First-principles data

With rev-vdW-DF2//r2SCAN+rVV10, we obtain for the etch step *IrF5 + *F → IrF6(g) (the Ir is an adatom, and takes F from the terrace) on Ir(111) with 1.0 F per nm² on its terrace (1.02 nm² cell) (remark: not checked against measurements; the open-shell product is less sure) an E_rxn to the isolated products of 2.74 eV and an E_des of the product from its lowest-energy adsorbed state found of 2.18 eV.

Calculations on the reaction of adsorbed H₂ with adsorbed Cl to give adsorbed HCl and adsorbed H on Ru(0001) pre-covered with 6.9 Cl atoms per nm² (slab cell with a surface area of 1.02 nm²) with rev-vdW-DF2 (remark: not checked against measurements; an adsorbed state may be short-lived) yield a reaction energy E_rxn, non-interacting separate adsorbates of 0.20 eV.

With rev-vdW-DF2//r2SCAN+rVV10, we obtain for the reaction Zn (adatom) + In (top layer) → Zn (top layer) + In (adatom) (an adatom's exchange into the top layer) on clean (112̄0) surface of InN (in-plane supercell area 1.40 nm²) (remark: not checked against measurements) a reaction energy (negative = exothermic) of -0.46 eV.

Calculations on the surface reaction BH₂F_ads → BHF_ads + H_ads on single-crystal Mo(111) with optB88-vdW//rev-vdW-DF2 (remark: not checked against measurements) yield a reaction energy E_rxn, non-interacting separate adsorbates of -0.12 eV.

With optB88-vdW//rev-vdW-DF2, we obtain for the elementary step SiH₂N(CH₃)₂* → N(CH₃)₂* + SiH₂* over the Si termination of hexagonal MoSi₂(101̄1) (remark: not checked against measurements; the surface itself rearranges) a reaction energy E_rxn, non-interacting separate adsorbates of 0.00 eV.

Calculations on the reaction Ti(CH3CH(CH3)O)3(NH3)* → Ti(CH3CH(CH3)O)2(NH3)* + CH3CH(CH3)O* on N/Ti-terminated TiN(100) with RPBE//rev-vdW-DF2 (remark: this method puts whole depositions too far uphill) yield a reaction energy E_rxn, non-interacting separate adsorbates of 0.21 eV.

Calculations on dissociation of adsorbed AlH₂F into AlH₂* and F* on Al-terminated Al₃Ta(110) with r2SCAN+rVV10//rev-vdW-DF2 (remark: this method puts whole depositions too far uphill) yield a reaction energy E_rxn, non-interacting separate adsorbates of 0.73 eV.

Calculations on TiCl₂* + H* → TiCl* + HCl* over the Al-terminated γ-TiAl (110) surface with RPBE//rev-vdW-DF2 (remark: this method puts whole depositions too far uphill; may include the slab's own magnetism) yield a reaction energy E_rxn, non-interacting separate adsorbates of 2.10 eV.

With rev-vdW-DF2//r2SCAN+rVV10, we obtain for the reaction H* + H* → H2(g) (recombinative desorption) with one atom from each of two neighbouring top atoms that aren't dimerised (GeH-H and GeH-H) on H-covered Ge(001)-2×1, strained by −3.0% in its plane (in-plane supercell area 2.41 nm²) (remark: not checked against measurements) an energy of reaction to the separated products of -0.14 eV, a ΔE(ads. products), pre-desorption reaction energy of -0.16 eV and a desorption energy of the volatile product of 0.02 eV.

Calculations on the reaction Si-O + H2O → Si-OH + H-O of one molecule with one Si-O bond in carbon-bridged OSG (SiCOH) with bridging CH₂:O = 1:3 (model Si₃₂C₁₆O₄₈H₃₂) (at one Si–O–Si linkage of 162°, 1.62 Å breaking bond selected for a low-energy final state, target Si bonded to 4 O, leaving O to 2 Si) with rev-vdW-DF2 on r2SCAN+rVV10 geometries (remark: the same calculation in r2SCAN+rVV10 missed its lab check on reaction energies; the glass is a bond-switching model) yield an energy of the product minus that of the free molecule plus the empty glass of -0.42 eV.

With r2SCAN+rVV10, we obtain for the reaction Si-O + H2O → Si-OH + H-O of one molecule with one Si-O bond in non-crystalline SiOₓ of composition x = 1.5 (Si₄₄O₆₆ cell) (one site chosen for a low TS energy: bond length 1.64 Å, Si under attack bound to 3 O and 1 Si, departing O bound to 2 Si, ∠Si–O–Si = 141°) (remark: this method missed its lab check on reaction energies; the glass is a bond-switching model) an energy of the product minus that of the free molecule plus the empty glass of -0.16 eV.

With rev-vdW-DF2, we obtain for the reaction cyclo[CH(SiH3)CHCHCHCH]* → (Cp)* + SiH3* on Ru/Si-terminated CsCl-type RuSi(110) (remark: not checked against measurements) a reaction energy E_rxn, non-interacting separate adsorbates of 0.24 eV.